Computed values

CdGeNAs (space group P3m1, no. 156) / DFT (PBE) / mean atomic volume: 20.2 Å^3/atom
CoFe (space group Cmm2), +4.5% biaxial strain in the (010) plane, other dimensions held / WC / electronic DOS g(EF): 0.998 states/eV per atom / spin polarisation in the vicinity of the Fermi level: -69.72 % / highest spin moment of any atom: 2.656 μ_B; vs observed: unstrained CoFe (CuZn type, Pm-3m): ordered moment 3 μB (for Fe, ordered state)
SnGe3 (space group P63mc, no. 186) / DFT (r2SCAN) / mean atomic volume: 25.8 Å^3/atom
K4HF3 (space group P4/mmm, no. 123) / DFT (r2SCAN) (remark: doubtful: it includes the strain energy of another functional's geometry) / formation energy from the elements: -2.26 eV atom⁻¹